Calculated properties

With r²SCAN, we obtain for an O atom (bonded to 1 In and 4 Zn; 3.13 Å from the defect) at an O vacancy (charge 0; the missing O was bonded to 2 In and 2 Zn; nearest metals Zn at 1.7 Å, In at 2.1 Å, In at 2.1 Å, Zn at 2.7 Å and Zn at 3.3 Å) in a-InZnO (In:Zn = 1:2) (remark: not checked against measurements; a learned potential made the glass; it may ionize in a larger cell; with the core hole its sign may differ) an initial-state O 1s core-level shift (CLS) from the mean O binding energy in the defect-free film of -0.10 eV and an O 1s binding energy shift without final-state effects, relative to the same atom in the absence of the defect of 0.00 eV.
With r²SCAN, we obtain for an O atom (bonded to 4 Zn; 3.93 Å from the defect) at interstitial H (charge +1; as a hydroxyl; nearest metals Zn at 2.4 Å, Ga at 2.5 Å, Zn at 2.6 Å, Ga at 2.6 Å and Zn at 2.8 Å) in amorphous Ga-Zn oxide (Ga:Zn = 1:5) (remark: not checked against measurements; a learned potential made the glass; without the cell's charged background, about 0.2 eV higher per unit of positive charge; with the core hole its sign may differ) an initial-state O 1s core-level shift (CLS) from the mean O binding energy in the defect-free film of -0.13 eV and an O 1s binding energy shift without final-state effects, relative to the same atom in the absence of the defect of 0.04 eV.
Calculations on an O atom (bonded to 2 In and 1 Ga; to 3 In and 1 Ga without the defect; 3.04 Å from the defect) at an O vacancy holding one H (charge -1; as H on metal; the missing O was bonded to 2 In and 1 Ga; nearest metals Ga at 1.7 Å, In at 1.8 Å, In at 2.2 Å, Ga at 3.1 Å and Ga at 3.4 Å) in amorphous 3:2:1 indium-gallium-zinc oxide with r²SCAN (remark: not checked against measurements; a learned potential made the glass; it may ionize in a larger cell; metals trap two of the electrons, and in HSE06 such forms are almost never as stable as charge +1; without the cell's charged background, about 0.2 eV higher per unit of positive charge; with the core hole its sign may differ) yield an initial-state O 1s core-level shift (CLS) from the mean O binding energy in the defect-free film of -0.49 eV and an O 1s binding energy shift without final-state effects, relative to the same atom in the absence of the defect of -0.62 eV.
With r²SCAN, we obtain for an O atom (bonded to 3 Ga; 3.88 Å from the defect) at an O vacancy holding one H (charge +1; as H on metal; the missing O was bonded to 1 Ga and 2 Zn; nearest metals Zn at 2.0 Å, Ga at 2.1 Å, Zn at 2.3 Å, Ga at 2.9 Å and Ga at 3.2 Å) in a-GaZnO (Ga:Zn = 1:1) (remark: not checked against measurements; a learned potential made the glass; without the cell's charged background, about 0.2 eV higher per unit of positive charge; with the core hole its sign may differ) an initial-state O 1s core-level shift (CLS) from the mean O binding energy in the defect-free film of 0.54 eV and an O 1s binding energy shift without final-state effects, relative to the same atom in the absence of the defect of 0.63 eV.
With r²SCAN, we obtain for an O atom (neighbours Zn at 1.97 Å (which has 4 O), In at 2.12 Å (6 O), In at 2.21 Å (6 O), In at 2.29 Å (3 O); 3.16 Å from the defect) at an O vacancy (charge 0; the missing O was bonded to 3 In; nearest metals In at 1.6 Å, In at 1.9 Å, In at 2.1 Å, In at 3.6 Å and In at 3.6 Å) in a-InZnO (In:Zn = 5:1) (remark: not checked against measurements; a learned potential made the glass; with the core hole its sign may differ) an initial-state O 1s core-level shift (CLS) from the mean O binding energy in the defect-free film of 0.61 eV and an O 1s binding energy shift without final-state effects, relative to the same atom in the absence of the defect of -0.27 eV.
Calculations on an O atom (bonded to 3 Ga; 2.60 Å from the defect) at interstitial H (charge +1; as a hydroxyl; nearest metals Ga at 2.3 Å, In at 2.6 Å, Ga at 2.7 Å, In at 2.9 Å and In at 2.9 Å) in a-InGaO (In:Ga = 1:5) with r²SCAN (remark: not checked against measurements; a learned potential made the glass; without the cell's charged background, about 0.2 eV higher per unit of positive charge; with the core hole its sign may differ) yield an initial-state O 1s core-level shift (CLS) from the mean O binding energy in the defect-free film of -0.24 eV and an O 1s binding energy shift without final-state effects, relative to the same atom in the absence of the defect of 0.11 eV.
Calculations on an O atom (bonded to 2 In and 2 Zn; 3.60 Å from the defect) at an O vacancy (charge +2; the missing O was bonded to 3 In and 1 Zn; nearest metals Zn at 2.1 Å, In at 2.2 Å, In at 2.4 Å, In at 2.6 Å and In at 3.5 Å) in amorphous 2:1:3 indium-gallium-zinc oxide with r²SCAN (remark: not checked against measurements; a learned potential made the glass; includes a lasting rearrangement of the glass; without the cell's charged background, about 0.2 eV higher per unit of positive charge; with the core hole its sign may differ) yield an initial-state O 1s core-level shift (CLS) from the mean O binding energy in the defect-free film of -0.02 eV and an O 1s binding energy shift without final-state effects, relative to the same atom in the absence of the defect of -0.24 eV.
With r²SCAN, we obtain for an O atom (bonded to 3 Ga; 2.59 Å from the defect) at interstitial H (charge -1; as H on metal; nearest metals Zn at 1.7 Å, Ga at 1.7 Å, Zn at 2.5 Å, Ga at 2.9 Å and Ga at 3.1 Å) in a-GaZnO (Ga:Zn = 5:1) (remark: not checked against measurements; a learned potential made the glass; usually not the lowest form at this charge; without the cell's charged background, about 0.2 eV higher per unit of positive charge; with the core hole its sign may differ) an initial-state O 1s core-level shift (CLS) from the mean O binding energy in the defect-free film of -0.60 eV and an O 1s binding energy shift without final-state effects, relative to the same atom in the absence of the defect of -0.26 eV.